Formula & Symmetry & Theory & Remark & Heat of formation [eV atom⁻¹] & lab value \\
\hline
Ca-La-Pd-Cu compound CaLaPdCu & F-43m & HSE06 & - & -0.48 & - \\
LaBN2 & R-3m & LDA & doubtful: it includes the strain energy of another functional's geometry & -1.43 & - \\
Sb2O2Se & P21/m & r2SCAN+D3(BJ) & - & -0.91 & - \\
Sr2Ca2Mg2Sb2AsP & Cm & r2SCAN & - & -1.18 & - \\
Ag-Al compound Ag7Al & Fm-3m & HSE06 & doubtful: it includes the strain energy of another functional's geometry & -0.03 & - \\
Ag3TeSe3Br & R3m & r2SCAN & - & -0.21 & - \\
CsRb2InBr3Cl & Pm & SCAN+rVV10 & - & -1.81 & - \\
Rb-Ba-Hg-Bi compound RbBaHgBi & F-43m & WC & - & -0.60 & - \\
In3AlSbAs3 & R3m & r2SCAN+D3(BJ)-ATM & - & -0.35 & - \\
TaAs2 & P6422 & PBEsol & - & -0.18 & - \\
Sn2PtSe6 & P-31m & r2SCAN & doubtful: it includes the strain energy of another functional's geometry & -0.46 & - \\
Zn2SSe & I-42d & r2SCAN & - & -0.92 & - \\
dihafnium silicide & P63/mmc & r2SCAN & - & -0.49 & Hf2Si (I4/mcm): formation enthalpy -190 kJ/mol, or -0.65 eV/atom (298 K) \\
BaSr3AsSe2I & Pm & PET-OMat-S+D3(BJ) (machine-learned potential) & - & -1.78 & - \\
calcium indium oxide Ca2In2O5 & I-42m & RPA@r2SCAN & - & -2.30 & - \\
V3Mo3Sn2 & R32 & HSE06 & - & -0.13 & - \\
In2Al4AsSb5 & P3m1 & PET-OMat-S (machine-learned potential) & - & -0.14 & - \\
CaAlGaPo4 & I222 & PBEsol & - & -0.46 & - \\
Al6GaP4As3 & R3m & r2SCAN+D3(BJ)-ATM & - & -0.65 & - \\
magnesium calcium telluride MgCaTe2 & P4/mmm & PBEsol & - & -1.20 & - \\
Ti-Zn-Co compound Ti3ZnCo2 & P4/mmm & HSE06 & - & -0.06 & - \\
strontium stannate & Cmcm & WC & doubtful: it includes the strain energy of another functional's geometry & -2.27 & - \\
In3Al2NAs4 & R3m & PBEsol & - & -0.14 & - \\
ruthenium molybdenum nitride Ru3Mo3N4 & P4mm & HSE06 & doubtful & 0.23 & - \\
Ti-Nb-Mo-Ni compound Ti6NbMo2Ni3 & Cmmm & BLYP & doubtful: it includes the strain energy of another functional's geometry & -0.25 & - \\
Ni10SnGe & C2/m & vdW-DF-C09 & doubtful: it includes the strain energy of another functional's geometry & -0.10 & - \\
Ta3Cr2MoCo3Pt3 & P-1 & PBEsol & - & -0.29 & - \\
sodium cadmium tin oxide Na2CdSnO4 & I-4 & MACE-MPA-0 (machine-learned potential) & - & -1.60 & - \\
cesium zinc bismuth fluoride CsZnBiF6 & P312 & AM05 & - & -2.41 & - \\
InGaPAs & P3m1 & r2SCAN & - & -0.41 & - \\
spinel Sc2CdSe4 & - & PBEsol & - & -1.39 & - \\
Hf-Mo-Pd compound Hf3Mo2Pd & P4/mmm & PET-MAD-S 1.6 (machine-learned potential) & - & -0.30 & - \\